* free-standing Hf0.5Zr0.5O2 slab (parent phase: polar orthorhombic Pca21, orientation: (100), cation layers: 6), polar axis c, Hf and Zr in alternate planes, 1×2 cell, bare, doped with 1 Ti for Hf per 51 Å² cell, dopants in the second cation layer at the face with the lower vacuum level before doping: r2SCAN+rVV10 (remark: this method missed its lab check; the doped film is only metastable with the dopants in the middle) ΔE_seg(Ti) referenced to the slab centre (favourable if < 0) -0.024 eV per Ti
* bare W(110), reaction AlMe3 → AlMe2* + Me* (AlMe3 = trimethylaluminium) at a full inhibitor layer of (dimethylamino)trimethylsilane (bound by SiMe3(NMe2) → SiC5H14N* + ½ H2; 2.0 per nm²), 1.48 nm² cell: optB88-vdW//r2SCAN+rVV10 (remark: not checked against measurements) reaction energy with the products still adsorbed, referenced to the separated reactants -1.28 eV
* perovskite SrTiO3 with 1 Ti replaced by Hf in a supercell of 4 formula units, pseudomorphic (110) film on SrRuO3, P1 symmetry: PBEsol (remark: not checked against measurements; for one orientation of the dopants) lowest Γ-point optical phonon frequency (20-atom cell, no LO-TO splitting) 42 cm⁻¹, highest long-wavelength optical phonon frequency (20-atom cell, no longitudinal-transverse splitting) 849 cm⁻¹
* Mo3Al8 (#12), Al vacancy (VAl), cell_angle_beta 101: PBEsol (remark: the same calculation in r2SCAN missed its lab check on diffusion in compounds; the path runs obliquely to this direction) c-axis migration barrier 1.03 eV, c-axis diffusion activation energy Q, E_f + E_m, stoichiometric composition at 300 °C 3.14 eV
* the gas-phase ion-pair formation e⁻ + PH(CF3) → P(CF3)⁺ (rearranged) + H⁻ + e⁻: PBE0-D3(BJ)//ωB97X-D3(BJ) (remark: not checked against measurements) 0 K thermochemical limit for the reaction 10.81 eV
* tantalum atom replacing nickel at the Σ3 [1-10](112) symmetric tilt grain boundary in NiAl of CsCl type, solute concentration at the boundary of 1 atom/0.80 nm²: r²SCAN (remark: not checked against measurements) Rice-Wang change in work of separation per solute atom, solute at its most stable site on either fracture surface (negative if embrittling) -0.27 eV, change in work of separation per area, solute in the most favourable surface site on either side of the fracture -0.05 J/m^2, fracture-surface segregation energy, lowest over the sites of both surfaces, relative to substitutional solute in bulk NiAl (negative = attractive) -1.22 eV
* α-cristobalite SiO2 (101) with silanol number α_OH = 4.9 nm⁻² (single silanols), O atom (in C13H17HfO4; bonded to 2 O) of the adsorbed product of the step O-Hf(MeCp)2(OMe)* + O3 → O-Hf(MeCp)(OMe)(MeCpO3)* (earlier: Hf(MeCp)2Me(OMe) binds at O-H and loses Me as CH4), areal coverage of 0.61 per square nanometer: r2SCAN ΔSCF on r2SCAN+rVV10 geometries (remark: not checked against measurements; the product may have lower forms; less sure, as electrons probably drifted into a level that the hole pulls down) core-level O 1s binding-energy shift (relative to O bonded to 2 O in gaseous O3) -7.16 eV, final-state (screening) part of the O 1s shift (relative to O bonded to 2 O in gaseous O3) -2.49 eV
* ZnEt2 adsorbed on bare bixbyite In2O3(111), associative (non-dissociative) adsorption at 0.56 nm⁻²: RPBE-D3//r2SCAN+rVV10 (remark: not checked against measurements; at best metastable, as a reacted form is lower in r2SCAN+rVV10) E_slab+ads − E_slab − E_ads,free -0.84 eV
* [InCl5(H2O)]2- (solvent: water), octahedral coordination, spin singlet: ωB97M-V/SMD//B3LYP-D4 with no outer waters intrinsic atomic orbital partial charge on indium 1.00 e, mean partial charge per chlorine ligand in the intrinsic atomic orbital basis -0.62 e, net charge on the water ligand from IAO population analysis 0.10 e, IAO charge on the most positive H 0.419 e
* subsurface interstitial Cl under the Al/Rh-terminated RhAl(110) surface, 1.3 Cl atoms/nm², most stable site 2.15 to 4.3 Å deep: r2SCAN+rVV10 on rescaled rev-vdW-DF2 geometries (remark: the same calculation in rev-vdW-DF2 missed its lab check on pure metals) energy change on inserting one Cl atom into the solid from gaseous HCl with evolution of ½ H2 gas (negative if energy is released) 7.65 eV, energy relative to adsorbed Cl 8.97 eV
* reaction Si2H6* + Cl* → SiH3SiH2* + HCl* on Si-terminated Mo3Si(110): r2SCAN+rVV10//rev-vdW-DF2 (remark: not checked against measurements; an adsorbate has partly split) Δ_rE for separately adsorbed species 0.42 eV
* a free-standing (110) film of 4 cation layers cut from rutile (P42/mnm) GeO2, at +2% biaxial strain, bare: one-shot HSE06 on r2SCAN+rVV10 orbitals and geometries (remark: this method missed its lab check; the k-mesh can miss a band edge) E_vac − E_VBM(bulk) averaged over both surfaces 9.24 eV
* reaction MoO2(acac)2* → MoO2(CH3C(O)CC(CH3)O)(acac)* + H* on Mo(110) precovered with 11.4 Si per nm², 1.75 nm² cell, acac: acetylacetonate: rev-vdW-DF2 (remark: this method missed its lab check on clean surfaces' barriers; the barrier may be too high, as the path starts above the reactants' lowest state; it binds differently on the clean surface) change in apparent activation energy relative to the clean surface, both measured from the gas phase 3.94 eV
* Hf on the Zr sublattice at the 180° domain boundary on (100) in polar orthorhombic ZrO2 (Pca2_1, No. 29), with the tetragonal pattern reversed and the polar layers in register, charge 0, defect at (0, 0, 0) of the non-polar parent's cell, one defect per 51 Å² of wall, wall moving with oxygen crossing the cation plane: HSE06 on r2SCAN+rVV10 geometries (remark: not checked against measurements) activation energy of the single wall step that crosses the defect, taken in the easier direction 0.091 eV, migration barrier for the domain-wall step through the defect, harder direction 0.110 eV, highest overall energy barrier for domain-wall motion past the defect in the easier direction 0.118 eV, highest overall energy barrier for domain-wall motion past the defect in the harder direction 0.123 eV, barrier to domain-wall motion in the defect-free reference, same wall area 0.079 eV
* gaseous [GaH3]2, name: gallium trihydride dimer: ωB97M-V without VV10//ωB97X-D3(BJ) (remark: not checked against measurements) isotropic static electronic polarizability 9.72 Å^3
* interstitial H in amorphous In-Ga-Zn oxide (In:Ga:Zn = 10:1:1), charge +1, as a hydroxyl whose O is bonded to Zn at 2.08 Å, In at 2.18 Å, In at 2.35 Å, with the next O 1.95 Å from H: r²SCAN (remark: a learned potential made the glass; this method's wavenumbers just missed their lab check) harmonic ν(O-H) 3382 cm⁻¹, bond length d(O-H) 0.985 Å, q_Bader(H) 0.61 e
* gas-phase dissociative electron attachment e⁻ + SnMe2Br → SnMe2 + Br⁻: r2SCAN-D4//ωB97X-D3(BJ) (remark: not checked against measurements) 0 K thermochemical limit for the reaction -0.65 eV
* Si(100)-(2×1)-H phase with all dimers doubly occupied as H–Si–Si–H, band of the wag of CH2 bonded to C and N (mixed with the umbrella of CH3 bonded to C; one mode per cell) at the reacting site after the step Si-H* + Hf(NEtMe)4 → Si-NEtMe* + HfH(NEtMe)3, lateral cell size 1.2 nm²: r2SCAN+rVV10 (remark: not checked against measurements; this method's intensities are noisy on Si and Ge, and weak ones by twofold or more; the product may have lower forms) infrared intensity I_⊥ (per cell, field perpendicular to the surface plane) 0.7 km/mol
* ZnO (P63mc) with Sr on 6.25% of the Zn sites (2.6×10²¹ cm⁻³), periodic array of neutral dopants, at the undoped r2SCAN lattice, no spin-orbit coupling: LAK on r2SCAN geometries (remark: not checked against measurements) conduction electron group velocity as a fraction of the undoped band's at the filling level for one electron per dopant atom, corrected for folding by the dopant superlattice 1.02, spectral weight retained by the unfolded CB at the energy that one electron per dopant would fill it to 88 %, Sr-projected weight of the conduction band at the E_F expected for one electron per dopant 1.2 %, pre-doping CB weight on the replaced atom at E_F for 1 e⁻ per dopant 2.7 %
* amorphous ternary oxide containing gallium and zinc in a mole ratio of 1 to 5, Zn atom (neighbours O at 1.93, 1.98, 2.02 and 2.07 Å; nearest metal Zn at 2.77 Å; 5.26 Å from the defect) at an O vacancy (charge +1; the missing O was bonded to 4 Zn; nearest metals Zn at 1.7 Å, Zn at 1.9 Å, Zn at 2.1 Å, Zn at 2.5 Å and Zn at 3.4 Å): r²SCAN (remark: a learned potential made the glass; this form is never the stable one in HSE06) s-channel spin population in the atom's projector augmented-wave sphere 0.001 electrons, atomic p spin population (PAW sphere) 0.002 electrons, atomic d spin population ρ_d within the PAW radius 0.002 electrons
* hydroxyl-terminated α-Al2O3(0001) (15.3 μ-OH/nm²), band of the antisymmetric deformation of SiH3 bonded to O (2 modes per cell) at the reacting site after the step O-H* + SiH3(NSi2H6) → O-SiH3* + disilazane, lateral cell size 1.4 nm²: rev-vdW-DF2 (remark: such values missed their lab check in r2SCAN+rVV10; the product may have lower forms) intensity-weighted harmonic frequency ΣI_iω_i/ΣI_i 922 cm⁻¹
* Ru3ZrC (#221), cell and coordinates from the r²SCAN meta-GGA: PBEsol areal ballistic conductance for transport normal to the (001) plane 0.499 ×10¹⁵ S/m², areal ballistic conductance for transport normal to the (110) plane 0.459 ×10¹⁵ S/m², areal ballistic conductance for transport normal to the (111) plane 0.470 ×10¹⁵ S/m²
* bare, unpassivated (10-10) AlN, surface Al atom (bonded to 3 N, and to O of the adsorbate; 0.1 Å above the adsorbate-free surface's top heavy atom) beside reacted EtOH (split into C2H5O (on Al) and H (on N)), areal coverage of 1.08 per square nanometer: r2SCAN ΔSCF on r2SCAN+rVV10 geometries (remark: its lab check passed, but had no case like this; its calibration, in a metal, may not carry over; other products may be lower) E_B(Al 2p3/2) (adsorbate-free surface E_vac = 0, calibrated to one experimental line) 77.91 eV
* H2O adsorbed on Si-terminated C49-TiSi2(021) (axes a < c < b): optB88-vdW//rev-vdW-DF2 (remark: the same calculation in rev-vdW-DF2 missed its lab check) chemisorption or physisorption energy (negative if bound) -0.39 eV